DFT results

| Compound | Space group | Case | Theory | Remark | Result |
|---|---|---|---|---|---|
| A-La<sub>2</sub>O<sub>3</sub> | - | H–O defect pair (H<sub>i</sub>–O<sub>i</sub>), charge -1, at a 6-fold site of O, C2h symmetry, local vibrational mode: the 4th highest of 5 | r²SCAN | its lab check passed, but had no case like this; the structure may be metastable in r2SCAN | change in harmonic vibrational frequency upon ¹⁸O labeling of the ¹⁶O atom of the defect -21.4 cm-1; Δω<sub>harm</sub> (¹⁶O → ¹⁸O at an O site 1.17 Å from the defect H) -21.7 cm-1 |
| amorphous InGaZnO4 of low density (5.53 g/cm³) | - | Ga atom (bonded to 4 O; 3.36 Å from the defect) at an O vacancy (charge 0; the missing O was bonded to 2 In and 2 Ga; nearest metals Ga at 1.8 Å, In at 1.9 Å, Ga at 2.4 Å, In at 2.6 Å and Ga at 3.4 Å) | HSE06 on r2SCAN geometries | such values missed their lab check; a learned potential made the glass | quadrupole interaction constant C_Q of the ⁷¹Ga nucleus -20.0 MHz |
| step NH<sub>3</sub>* + F* → NH<sub>2</sub>* + HF* on Mo<sub>5</sub>Si<sub>3</sub>(110) with Si termination | - | - | rev-vdW-DF2 | not checked against measurements | surface reaction energy ΔE, each adsorbate in its own cell 0.62 eV |
| YAl<sub>3</sub>N<sub>4</sub> | Cm | Pb substituting for Al (PbAl), an ordered alloy, on the 2a site with 4 N neighbours at a mean 1.96 Å | DD-RSH-CAM | - | shortest Pb–N separation, defect charge +1 2.16 Å; Pb off-site displacement, q = +1 0.06 Å; shortest Pb–N separation, defect charge 0 2.24 Å; Pb off-site displacement, q = 0 0.10 Å; shortest Pb–N separation, defect charge -1 2.29 Å; Pb off-site displacement, q = -1 0.11 Å |
| Si<sub>0.5</sub>Ge<sub>0.5</sub>(001)-2×1 (clean) | - | band of the umbrella of CH3 bonded to Si (one mode per cell) at the reacting site after the step SiH3CH3(g) → SiH2CH3* + H* (at the two atoms of one dimer (bare Si and bare Si)), 2.5 nm² cell | r2SCAN+rVV10 | not checked against measurements; the product may have lower forms | IR band intensity per simulation cell (electric field along the surface normal) 0.6 km/mol |
| Cu | Fm-3m | cleavage along a (100) plane doped with Te at Cu sites, 3.92 Te per nm² or 1 per 4 primitive cells of the plane, neutral cell, cut between atomic planes 1.79 Å apart | r²SCAN | - | cohesive stress at a rigid separation of 0.25 Å 12.6 GPa; cohesive stress at a rigid separation of 0.45 Å 15.6 GPa; cohesive stress at a rigid separation of 0.53 Å 15.8 GPa; cohesive stress at a rigid separation of 0.65 Å 15.4 GPa; cohesive stress at a rigid separation of 0.9 Å 13.1 GPa; cohesive stress at a rigid separation of 1.4 Å 8.05 GPa |
| V_O–N complex near the a-SiO<sub>2</sub>/a-InGaZnO<sub>4</sub> interface, model 2 | - | 1.3 Å into the amorphous InGaZnO4 from interface 2 | r²SCAN | one site in one model; the glass itself may hold the carrier; the defect moves or rebonds away from this site; includes a wider rearrangement of the stack; the same calculation in HSE06 missed its lab check | (+2/-1) charge transition level above the VBM of amorphous InGaZnO<sub>4</sub> 1.14 eV |
| H-decorated B_Si near the interface of SiO<sub>2</sub> on Si(001), interface model 3 | - | 7.7 Å into the Si from interface 1 | HSE06 | one site in one model; one charge is only metastable; the passivant doesn't stay bonded at the defect; its depth differs with its charge; this method missed its lab check | (-1/-2) charge transition level above the Si VBM 1.47 eV |
| hydroxylated monoclinic ZrO2(001), with 7.5 bridging OH per nm² | - | band of the antisymmetric Si-C stretch of CH3 bonded to Si (mixed with the rock of CH3 bonded to Si; one mode per cell) at the reacting site after the step O-H* + SiMe3(NMe2) → O-SiMe3* + HNMe2, 1.1 nm² cell | r2SCAN+rVV10 | such values missed their lab check in r2SCAN+rVV10; the product may have lower forms | harmonic frequency ω 690 cm-1; ν̃_harm with H replaced by ²H 573 cm-1 |
| first transition state in the aqueous cleavage of the Si-O bond of Si(OSiH3)2(O⁻)-OSiH3 (a cluster model of SiO2 in an alkali) by OH⁻ | - | 3 further explicit waters, etchant at 1 mol/L, associative path; at this point: Si-O forms and H transfer | ωB97M-V/SMD//B3LYP-D4 | continuum solvation is poor at so high a charge | Si-O Wiberg bond order (bond to the leaving group) 0.66; IAO net charge q(Si) of the central atom 1.81 e; IAO charge on the leaving O -1.02 e; Wiberg bond order (WBO) of the forming silicon–oxygen bond 0.27 |
| an extra Ru atom in amorphous ZrSiO4 | - | charge +1, mean over cells | HSE06 on r2SCAN geometries | not checked against measurements; a learned potential made the glass; an electronic state is unsure | E<sub>m</sub> (10 Å, from lowest-energy site) 1.71 eV |
| bare (110)-oriented RuAl surface | - | ordered monolayer of the alkyne C20H38 (R-C≡CH → RCC* + ½ H2, R = octadecyl), 3.19 molecules per nm², 2 per cell | rev-vdW-DF2 | this kind of calculation missed its lab check; r2SCAN+rVV10's magnetism here may be an artefact; such tilts were far too large | mean polar angle of the tail axes w.r.t. the surface normal 58.5 ° |
| (10-10) face of GaN with no adsorbed species | - | recoil ejection of Ga from the surface, kick along the outward normal to the Ga atom, which has 3 Ga-N bonds to the surface and lies 0.26 Å below the highest atom, 0.99 nm² cell at 0 K, one trajectory after a recoil of 10.3 eV | r2SCAN molecular dynamics | - | kinetic energy of Ga along the surface normal at t = 98.93 fs 1.97 eV; kinetic energy of Ga along the surface normal at t = 121.38 fs 1.45 eV; kinetic energy of Ga along the surface normal at t = 146.64 fs 1.13 eV |
| NbAl<sub>3</sub> | I4/mmm | Sc substituting for Nb (ScNb) | PBEsol on r2SCAN geometries | not checked against measurements | Sc impurity formation energy, referenced to bulk Sc and bulk Nb 0.44 eV |
| CH<sub>3</sub>C* → CH<sub>3</sub>* + C* on Al-terminated NiAl(100) | - | - | harmonic transition-state theory on RPBE//rev-vdW-DF2 | - | log10 of the forward rate constant in s⁻¹ at 200 °C -4.0; log10 of the forward rate constant in s⁻¹ at 300 °C -1.1; log10 of the forward rate constant in s⁻¹ at 400 °C 1.0; log10 of the reverse rate constant in s⁻¹ at 300 °C, per site at unit coverages -5.9 |
| gaseous BBr3(NHMe2) | - | name: tribromo(dimethylamine)boron | ωB97X-D3(BJ) | - | largest ∠Br–B–N 108 ° |